DFT results

* Pt(111) (clean surface), ordered monolayer of the phosphonic acid C11H25O3P (R-PO(OH)2 → RPO3H* + ½ H2, R = undecyl), molecular coverage 4.28 nm⁻², 2 per periodic cell: optB88-vdW on rev-vdW-DF2 geometries (remark: not checked against measurements) average reaction energy per adsorbate (uncoated surface and gas as reference, negative = favourable) -2.10 eV
* bare rutile TiO2(110), ordered monolayer of the thiol C11H24OS (R-SH → RS* + H*, R = 11-hydroxyundecyl, H* on a surface anion), 5.23 molecules per nm², 2 per cell: r2SCAN+rVV10 on rev-vdW-DF2 geometries (remark: not checked against measurements; sensitive to the slab's thickness; not every molecule is bonded to the surface; protons moved, so the layer isn't quite the equation's product) average reaction energy per adsorbate (uncoated surface and gas as reference, negative = favourable) -1.65 eV
* Ag(111) (clean surface), ordered monolayer of the alkyne C8H6 (R-C≡CH → RCC* + ½ H2, R = phenyl), molecular coverage 3.47 nm⁻², 1 per periodic cell: optB88-vdW on rev-vdW-DF2 geometries (remark: not checked against measurements) average reaction energy per adsorbate (uncoated surface and gas as reference, negative = favourable) -0.42 eV
* Ta-terminated (0001) face of θ-TaN, ordered monolayer of the amine C12H27N (R-NH2 → RNH2*, R = dodecyl), molecular coverage 5.38 nm⁻², 2 per periodic cell: r2SCAN+rVV10 on rev-vdW-DF2 geometries (remark: not checked against measurements; the uncoated surface has a lower, rebuilt form) average reaction energy per adsorbate (uncoated surface and gas as reference, negative = favourable) -2.03 eV
* W(110) (clean surface), ordered monolayer of the carboxylic acid C7HF5O2 (R-COOH → RCOO* + ½ H2, R = pentafluorophenyl), molecular coverage 3.54 nm⁻², 2 per periodic cell: rev-vdW-DF2 (remark: not checked against measurements; a carboxylate has bent over, and binds through its carbon too) average reaction energy per adsorbate (uncoated surface and gas as reference, negative = favourable) -2.64 eV, monolayer formation energy per unit area from the uncoated surface and the gas (negative if favourable) -9.4 eV/nm²
* Si(110) with every atop Si site capped by one H atom, ordered monolayer of the alkene C12H7F17 (Si-H* + R-CH=CH2 → Si-CH2CH2R*, R = 1H,1H,2H,2H-perfluorodecyl), molecular coverage 2.39 nm⁻², 1 per periodic cell: rev-vdW-DF2 (remark: not checked against measurements) average reaction energy per adsorbate (uncoated surface and gas as reference, negative = favourable) -2.05 eV, monolayer formation energy per unit area from the uncoated surface and the gas (negative if favourable) -4.9 eV/nm²
* hydroxylated α-Al2O3(0001), with 15.3 bridging OH per nm², ordered monolayer of the aminosilane C10H16F9NSi (O-H* + R-SiMe2(NMe2) → O-SiMe2R* + HNMe2, R = 1H,1H,2H,2H-perfluorohexyl), 2.04 molecules per nm², 2 per cell: rev-vdW-DF2 (remark: not checked against measurements) average reaction energy per adsorbate (uncoated surface and gas as reference, negative = favourable) -0.72 eV, monolayer formation energy per unit area from the uncoated surface and the gas (negative if favourable) -1.5 eV/nm²
* α-quartz SiO2(0001) slab with a geminal hydroxyl coverage of 9.7 OH/nm², ordered monolayer of the aminosilane C10H12F5NSi (O-H* + R-SiMe2(NMe2) → O-SiMe2R* + HNMe2, R = pentafluorophenyl), molecular coverage 3.25 nm⁻², 2 per periodic cell: r2SCAN+rVV10 on rev-vdW-DF2 geometries (remark: not checked against measurements; includes a rearrangement of the surface) average reaction energy per adsorbate (uncoated surface and gas as reference, negative = favourable) -0.36 eV
* adsorbate-free TiN(100), ordered monolayer of the thiol C11H22S (R-SH → RS* + ½ H2, R = undec-10-enyl), molecular coverage 4.48 nm⁻², 2 per periodic cell: BEEF-vdW on rev-vdW-DF2 geometries (remark: not checked against measurements) average reaction energy per adsorbate (uncoated surface and gas as reference, negative = favourable) -1.58 eV, work function of the bare surface 3.14 eV
* bare NiAl(110), ordered monolayer of the thiol C6H5F9S (R-SH → RS* + ½ H2, R = 1H,1H,2H,2H-perfluorohexyl), 3.46 molecules per nm², 2 per cell: rev-vdW-DF2 (remark: not checked against measurements) average reaction energy per adsorbate (uncoated surface and gas as reference, negative = favourable) -1.58 eV, monolayer formation energy per unit area from the uncoated surface and the gas (negative if favourable) -5.5 eV/nm², work function of the bare surface 4.91 eV
* hydroxylated rutile SnO2(110), with 4.7 terminal OH and 4.7 bridging OH per nm², ordered monolayer of the silanetriol C18H40O3Si (O-H* + R-Si(OH)3 → O-Si(OH)2R* + H2O, R = octadecyl), 4.66 molecules per nm², 2 per cell: BEEF-vdW on rev-vdW-DF2 geometries (remark: not checked against measurements; sensitive to the slab's thickness; the silanes aren't cross-linked) average reaction energy per adsorbate (uncoated surface and gas as reference, negative = favourable) -0.95 eV
* Au(111) (clean surface), ordered monolayer of the alkyne C8H6 (R-C≡CH → RCC* + ½ H2, R = phenyl), molecular coverage 4.58 nm⁻², 2 per periodic cell: rev-vdW-DF2 (remark: not checked against measurements; without the herringbone reconstruction) average reaction energy per adsorbate (uncoated surface and gas as reference, negative = favourable) -0.25 eV, monolayer formation energy per unit area from the uncoated surface and the gas (negative if favourable) -1.2 eV/nm², work function of the bare surface 5.48 eV
* bare RuAl(110), ordered monolayer of the phosphonic acid C12H27O3P (R-PO(OH)2 → RPO3H* + ½ H2, R = dodecyl), 3.99 molecules per nm², 1 per cell: r2SCAN+rVV10 on rev-vdW-DF2 geometries (remark: not checked against measurements; r2SCAN+rVV10's magnetism here may be an artefact) average reaction energy per adsorbate (uncoated surface and gas as reference, negative = favourable) -2.79 eV, work function of the bare surface 4.81 eV
* adsorbate-free hexagonal-phase La2O3(0001), ordered monolayer of the phosphonic acid C8H19O3P (R-PO(OH)2 → RPO3H* + H*, R = octyl, H* on a surface anion), molecular coverage 4.99 nm⁻², 2 per periodic cell: r2SCAN+rVV10 on rev-vdW-DF2 geometries (remark: not checked against measurements; protons moved, so the layer isn't quite the equation's product; includes a rearrangement of the surface) average reaction energy per adsorbate (uncoated surface and gas as reference, negative = favourable) -3.37 eV
* Rh(111) (clean surface), ordered monolayer of the thiol C2H6S (R-SH → RS* + ½ H2, R = ethyl), molecular coverage 4.02 nm⁻², 1 per periodic cell: r2SCAN+rVV10 on rev-vdW-DF2 geometries (remark: not checked against measurements) average reaction energy per adsorbate (uncoated surface and gas as reference, negative = favourable) -2.23 eV, work function of the bare surface 5.24 eV
* adsorbate-free ZrN(100), ordered monolayer of the carboxylic acid C11H5F17O2 (R-COOH → RCOO* + ½ H2, R = 1H,1H,2H,2H-perfluorodecyl), molecular coverage 3.18 nm⁻², 2 per periodic cell: BEEF-vdW on rev-vdW-DF2 geometries (remark: not checked against measurements) average reaction energy per adsorbate (uncoated surface and gas as reference, negative = favourable) -3.59 eV, work function of the bare surface 2.70 eV
* bare tetragonal SrTiO3(001), SrO-ended, ordered monolayer of the sulfonic acid C12H26O3S (R-SO3H → RSO3* + H*, R = dodecyl, H* on a surface anion), molecular coverage 2.2 nm⁻², 2 per periodic cell: BEEF-vdW on rev-vdW-DF2 geometries (remark: not checked against measurements) average reaction energy per adsorbate (uncoated surface and gas as reference, negative = favourable) -3.65 eV
* Cu(110) (clean surface), ordered monolayer of the amine C18H39N (R-NH2 → RNH2*, R = octadecyl), molecular coverage 5.58 nm⁻², 1 per periodic cell: BEEF-vdW on rev-vdW-DF2 geometries (remark: not checked against measurements; a thicker slab binds a little more weakly) average reaction energy per adsorbate (uncoated surface and gas as reference, negative = favourable) -1.37 eV
* adsorbate-free GaN(10-10), ordered monolayer of the amine C10H6F17N (R-NH2 → RNH2*, R = 1H,1H,2H,2H-perfluorodecyl), molecular coverage 3.04 nm⁻², 1 per periodic cell: r2SCAN+rVV10 on rev-vdW-DF2 geometries (remark: not checked against measurements; protons moved, so the layer isn't quite the equation's product) average reaction energy per adsorbate (uncoated surface and gas as reference, negative = favourable) -3.08 eV
* bare WC(0001), ending in W, ordered monolayer of the carboxylic acid C7H6O2 (R-COOH → RCOO* + ½ H2, R = phenyl), molecular coverage 3.9 nm⁻², 2 per periodic cell: BEEF-vdW on rev-vdW-DF2 geometries (remark: not checked against measurements; a carboxylate has bent over, and binds through its carbon too; a ring has leant over, and binds through its carbons) average reaction energy per adsorbate (uncoated surface and gas as reference, negative = favourable) -1.97 eV
* Mo(110) (clean surface), ordered monolayer of the phosphonic acid C7H9O3P (R-PO(OH)2 → RPO3H* + ½ H2, R = benzyl), molecular coverage 3.58 nm⁻², 1 per periodic cell: r2SCAN+rVV10 on rev-vdW-DF2 geometries (remark: not checked against measurements) average reaction energy per adsorbate (uncoated surface and gas as reference, negative = favourable) -3.32 eV, work function of the bare surface 4.76 eV
* Al(111) (clean surface), ordered monolayer of the carboxylic acid C8H8O2 (R-COOH → RCOO* + ½ H2, R = benzyl), molecular coverage 3.63 nm⁻², 1 per periodic cell: r2SCAN+rVV10 on rev-vdW-DF2 geometries (remark: not checked against measurements; a thicker slab binds a little more weakly) average reaction energy per adsorbate (uncoated surface and gas as reference, negative = favourable) -2.33 eV
* bare CoSi2(111), ending in a Si-Co-Si trilayer, ordered monolayer of the phosphonic acid C12H27O3P (R-PO(OH)2 → RPO3H* + ½ H2, R = dodecyl), molecular coverage 4.1 nm⁻², 2 per periodic cell: BEEF-vdW on rev-vdW-DF2 geometries (remark: not checked against measurements; a proton has passed between the heads, so the equation gives their average form; includes a rearrangement of the surface) average reaction energy per adsorbate (uncoated surface and gas as reference, negative = favourable) -2.47 eV
* Ta(110) (clean surface), ordered monolayer of the phosphonic acid C7H9O3P (R-PO(OH)2 → RPO3H* + ½ H2, R = benzyl), molecular coverage 4.35 nm⁻², 2 per periodic cell: BEEF-vdW on rev-vdW-DF2 geometries (remark: not checked against measurements) average reaction energy per adsorbate (uncoated surface and gas as reference, negative = favourable) -2.82 eV, work function of the bare surface 5.00 eV
* bare monoclinic ZrO2(-111), ordered monolayer of the carboxylic acid C12H25NO2 (R-COOH → RCOO* + H*, R = 11-aminoundecyl, H* on a surface anion), 2.25 molecules per nm², 1 per cell: BEEF-vdW on rev-vdW-DF2 geometries (remark: not checked against measurements) average reaction energy per adsorbate (uncoated surface and gas as reference, negative = favourable) -2.54 eV
* bare β-Ga2O3(010), ordered monolayer of C6H6O (R-OH → RO* + H*, R = phenyl, H* on a surface anion), 2.91 molecules per nm², 2 per cell: BEEF-vdW on rev-vdW-DF2 geometries (remark: not checked against measurements; the uncoated surface has a lower, rebuilt form) average reaction energy per adsorbate (uncoated surface and gas as reference, negative = favourable) -1.77 eV
* Ni(111) (clean surface), ordered monolayer of the phosphonic acid C12H27O3P (R-PO(OH)2 → RPO3H* + ½ H2, R = dodecyl), molecular coverage 4.81 nm⁻², 1 per periodic cell: optB88-vdW on rev-vdW-DF2 geometries (remark: not checked against measurements) average reaction energy per adsorbate (uncoated surface and gas as reference, negative = favourable) -2.93 eV
* diamond(111), with one H on each top C atom, ordered monolayer of the alkene C14H28 (C-H* + R-CH=CH2 → C-CH2CH2R*, R = dodecyl), 4.56 molecules per nm², 1 per cell: optB88-vdW on rev-vdW-DF2 geometries (remark: not checked against measurements) average reaction energy per adsorbate (uncoated surface and gas as reference, negative = favourable) -1.74 eV
* clean wurtzite ZnO(10-10), ordered monolayer of the carboxylic acid C13H10O2 (R-COOH → RCOO* + H*, R = biphenyl-4-yl, H* on a surface anion), molecular coverage 2.98 nm⁻², 1 per periodic cell: rev-vdW-DF2 (remark: not checked against measurements) average reaction energy per adsorbate (uncoated surface and gas as reference, negative = favourable) -2.97 eV, monolayer formation energy per unit area from the uncoated surface and the gas (negative if favourable) -8.8 eV/nm²
* hexagonal 4H-SiC(0001) with one OH per top-layer Si, ordered monolayer of the aminosilane C14H16F17NSi (O-H* + R-SiMe2(NMe2) → O-SiMe2R* + HNMe2, R = 1H,1H,2H,2H-perfluorodecyl), molecular coverage 3.05 nm⁻², 1 per periodic cell: optB88-vdW on rev-vdW-DF2 geometries (remark: not checked against measurements; on the hexagonally stacked one of this polytype's two terraces; the reference surface relaxed to a lower form) average reaction energy per adsorbate (uncoated surface and gas as reference, negative = favourable) -1.32 eV
* bare rutile GeO2(110), ordered monolayer of the sulfonic acid C12H26O3S (R-SO3H → RSO3* + H*, R = dodecyl, H* on a surface anion), molecular coverage 2.8 nm⁻², 1 per periodic cell: BEEF-vdW on rev-vdW-DF2 geometries (remark: not checked against measurements; sensitive to the slab's thickness) average reaction energy per adsorbate (uncoated surface and gas as reference, negative = favourable) -2.62 eV
* bare Co(0001), ordered monolayer of the phosphonic acid C18H39O3P (R-PO(OH)2 → RPO3* + H2, R = octadecyl), 3.81 molecules per nm², 1 per cell: BEEF-vdW on rev-vdW-DF2 geometries (remark: not checked against measurements) average reaction energy per adsorbate (uncoated surface and gas as reference, negative = favourable) -1.68 eV, work function of the bare surface 5.14 eV